Simulation summary

compound & case & functional & remark & result \\
\hline
association complex formed by RhCl(CO)2 and Ga(CH3)3 in the gas phase before they exchange ligands to yield Rh(CH3)(CO)2 and Ga(CH3)2Cl & spin singlet & ωB97X-D3(BJ) & - & d(Rh–Cl) for the bond broken by the reaction 2.31 Å; Mayer bond order of the Rh–Cl bond broken in the reaction 0.82; d(Ga–C) for the bond broken by the reaction 2.28 Å; Mayer bond order of the Ga–C bond broken in the reaction 0.39; Rh-C internuclear distance for the bond formed in going from reactants to products 2.16 Å; Mayer bond order of the Rh–C bond formed in the reaction 0.68 \\
the transition state of the gas-phase ligand exchange RhCl3 + SiH2Cl2 → RhHCl2 + SiHCl3 & triplet path & ωB97X-D3(BJ) & - & bond-breaking Rh···Cl distance 2.34 Å; Rh–Cl Mayer BO (bond being broken) 0.63; bond-breaking Si···H distance 2.32 Å; Si–H Mayer BO (bond being broken) 0.07; distance between the Rh and H atoms of the bond being made 1.52 Å; Mayer bond order of the forming Rh-H bond 0.84 \\
RhCl3 + PH3 → Rh(PH2)Cl2 + HCl (gas-phase protonolysis) & - & ωB97X-D3(BJ) & a ground state's spin is unsure & d(Rh-Cl) for the reacting bond of reactant 1 2.16 Å; Mayer bond order (MBO) of the reactive Rh–Cl bond in the first reactant 1.09; Hirshfeld partial charge on the Rh atom of the first reactant 0.47 e \\